rev-vdW-DF2 run on O3 adsorbed on bare Co(0001), coverage 1.19 per nm², intact (remark: at best metastable, as a reacted form is lower in r2SCAN+rVV10) finished: shortest interfacial O-Co bond, adsorbate O to substrate Co = 1.84 Å
r2SCAN+rVV10//rev-vdW-DF2 run on bond scission of adsorbed SiH2F2 that gives SiHF2* and H* on iridium (211) (remark: not checked against measurements) finished: ΔE_r (each adsorbed species calculated separately) = -2.12 eV
HSE06 on r2SCAN geometries run on amorphous InGaO_x (In/Ga = 3/1), Ga atom (bonded to 4 O at 1.81 to 1.90 Å) (the lower in coupling of 2 such), no defects, quench #2 (remark: such values missed their lab check; a learned potential made the glass) finished: gallium-71 quadrupolar coupling C_Q = -11.8 MHz
PBEsol + Landauer transport run on L12 Al3Sc Σ5 (310)[001] STGB containing Mn substituted for Sc, segregant areal density 1.89 nm^-2 (remark: the same calculation in r2SCAN missed its lab check on pure metals' clean boundaries; what a magnetic solute adds depends strongly on the functional; may not be converged) finished: RA of the spin-up channel alone = 4.36 fΩ m², RA of the spin-down channel alone = 3.92 fΩ m²